Calculated properties

BCu2S3 (Cc, #9); r²SCAN; vibrational free energy F_vib at T = 50 K 54 meV/atom; vibrational free energy F_vib at T = 100 K 52 meV/atom; vibrational free energy F_vib at T = 200 K 40 meV/atom; vibrational free energy F_vib at T = 298 K 20 meV/atom; vibrational free energy F_vib at T = 600 K -81 meV/atom; vibrational free energy F_vib at T = 1000 K -271 meV/atom
ordered Rb1.5K0.5S (P-4m2, #115); r2SCAN+rVV10; vibrational free energy F_vib at T = 50 K 18 meV/atom; vibrational free energy F_vib at T = 100 K 11 meV/atom; vibrational free energy F_vib at T = 200 K -18 meV/atom; vibrational free energy F_vib at T = 298 K -59 meV/atom; vibrational free energy F_vib at T = 600 K -229 meV/atom; vibrational free energy F_vib at T = 1000 K -515 meV/atom
S3SnTi (Pnma, #62); r2SCAN+rVV10; vibrational free energy F_vib at T = 50 K 36 meV/atom; vibrational free energy F_vib at T = 100 K 32 meV/atom; vibrational free energy F_vib at T = 200 K 14 meV/atom; vibrational free energy F_vib at T = 298 K -14 meV/atom; vibrational free energy F_vib at T = 600 K -142 meV/atom; vibrational free energy F_vib at T = 1000 K -371 meV/atom
tetragonal O2Zr; r²SCAN; vibrational free energy F_vib at T = 50 K 68 meV/atom; vibrational free energy F_vib at T = 100 K 67 meV/atom; vibrational free energy F_vib at T = 200 K 59 meV/atom; vibrational free energy F_vib at T = 298 K 43 meV/atom; vibrational free energy F_vib at T = 600 K -40 meV/atom; vibrational free energy F_vib at T = 1000 K -206 meV/atom
O9V3Zr (Cc, #9); r2SCAN+U; vibrational free energy F_vib at T = 50 K 71 meV/atom; vibrational free energy F_vib at T = 100 K 69 meV/atom; vibrational free energy F_vib at T = 200 K 58 meV/atom; vibrational free energy F_vib at T = 298 K 39 meV/atom; vibrational free energy F_vib at T = 600 K -52 meV/atom; vibrational free energy F_vib at T = 1000 K -228 meV/atom
Li4O5Se (C2/c, #15); r²SCAN; vibrational free energy F_vib at T = 50 K 80 meV/atom; vibrational free energy F_vib at T = 100 K 79 meV/atom; vibrational free energy F_vib at T = 200 K 74 meV/atom; vibrational free energy F_vib at T = 298 K 62 meV/atom; vibrational free energy F_vib at T = 600 K -6 meV/atom; vibrational free energy F_vib at T = 1000 K -151 meV/atom
Co7NiSi16 (Fm-3m); r²SCAN; vibrational free energy F_vib at T = 50 K 55 meV/atom; vibrational free energy F_vib at T = 100 K 54 meV/atom; vibrational free energy F_vib at T = 200 K 46 meV/atom; vibrational free energy F_vib at T = 298 K 30 meV/atom; vibrational free energy F_vib at T = 600 K -59 meV/atom; vibrational free energy F_vib at T = 1000 K -234 meV/atom
O2Ti-II (Pbcn, #60); r²SCAN; vibrational free energy F_vib at T = 50 K 73 meV/atom; vibrational free energy F_vib at T = 100 K 72 meV/atom; vibrational free energy F_vib at T = 200 K 66 meV/atom; vibrational free energy F_vib at T = 298 K 54 meV/atom; vibrational free energy F_vib at T = 600 K -20 meV/atom; vibrational free energy F_vib at T = 1000 K -173 meV/atom
Y5Ge2O12 (C2/m); r²SCAN; vibrational free energy F_vib at T = 50 K 63 meV/atom; vibrational free energy F_vib at T = 100 K 62 meV/atom; vibrational free energy F_vib at T = 200 K 54 meV/atom; vibrational free energy F_vib at T = 298 K 38 meV/atom; vibrational free energy F_vib at T = 600 K -47 meV/atom; vibrational free energy F_vib at T = 1000 K -216 meV/atom
Cr2Li2N8OSr6 (P-1, #2); r²SCAN; vibrational free energy F_vib at T = 50 K 64 meV/atom; vibrational free energy F_vib at T = 100 K 62 meV/atom; vibrational free energy F_vib at T = 200 K 51 meV/atom; vibrational free energy F_vib at T = 298 K 32 meV/atom; vibrational free energy F_vib at T = 600 K -61 meV/atom; vibrational free energy F_vib at T = 1000 K -241 meV/atom
Si64Zr (P-43m, #215); r²SCAN; vibrational free energy F_vib at T = 50 K 60 meV/atom; vibrational free energy F_vib at T = 100 K 59 meV/atom; vibrational free energy F_vib at T = 200 K 51 meV/atom; vibrational free energy F_vib at T = 298 K 35 meV/atom; vibrational free energy F_vib at T = 600 K -53 meV/atom; vibrational free energy F_vib at T = 1000 K -225 meV/atom
Ge3Mo5 (I4/mcm, #140); r²SCAN; vibrational free energy F_vib at T = 50 K 34 meV/atom; vibrational free energy F_vib at T = 100 K 32 meV/atom; vibrational free energy F_vib at T = 200 K 16 meV/atom; vibrational free energy F_vib at T = 298 K -11 meV/atom; vibrational free energy F_vib at T = 600 K -134 meV/atom; vibrational free energy F_vib at T = 1000 K -358 meV/atom
AlPoBr (P21/c); r2SCAN+rVV10; vibrational free energy F_vib at T = 50 K 26 meV/atom; vibrational free energy F_vib at T = 100 K 18 meV/atom; vibrational free energy F_vib at T = 200 K -11 meV/atom; vibrational free energy F_vib at T = 298 K -50 meV/atom; vibrational free energy F_vib at T = 600 K -213 meV/atom; vibrational free energy F_vib at T = 1000 K -488 meV/atom
CNbTi2 (C2/m, #12); r²SCAN; vibrational free energy F_vib at T = 50 K 59 meV/atom; vibrational free energy F_vib at T = 100 K 57 meV/atom; vibrational free energy F_vib at T = 200 K 46 meV/atom; vibrational free energy F_vib at T = 298 K 27 meV/atom; vibrational free energy F_vib at T = 600 K -69 meV/atom; vibrational free energy F_vib at T = 1000 K -253 meV/atom
scotlandite (O3PbS); r²SCAN; vibrational free energy F_vib at T = 50 K 66 meV/atom; vibrational free energy F_vib at T = 100 K 62 meV/atom; vibrational free energy F_vib at T = 200 K 46 meV/atom; vibrational free energy F_vib at T = 298 K 22 meV/atom; vibrational free energy F_vib at T = 600 K -87 meV/atom; vibrational free energy F_vib at T = 1000 K -287 meV/atom
Li6N4W (P42/nmc, #137); r²SCAN; vibrational free energy F_vib at T = 50 K 82 meV/atom; vibrational free energy F_vib at T = 100 K 81 meV/atom; vibrational free energy F_vib at T = 200 K 76 meV/atom; vibrational free energy F_vib at T = 298 K 66 meV/atom; vibrational free energy F_vib at T = 600 K 0.0 meV/atom; vibrational free energy F_vib at T = 1000 K -142 meV/atom